Simulation summary

Task: estimate the r²SCAN+rVV10 result for Sm4HgS2 [Cmcm].
Answer: enthalpy of formation -1.54 eV per atom

Task: estimate the r2SCAN result for HfVSi [P4/nmm].
Answer: calculated band gap 0.00 eV